DFT results

[hybrid DFT (HSE06)] ordered Sr0.8Ca0.2O (space group #87): directional harmonic mean hole mass ⟨1/m_h*⟩⁻¹ = 0.867 mₑ, Voigt–Reuss–Hill shear modulus = 62.02 GPa, Young's modulus (Voigt–Reuss–Hill average) = 153.0 GPa, second-order elastic constant C11 = 180.6 GPa, second-order elastic constant C12 = 54.62 GPa, second-order elastic constant C13 = 52.66 GPa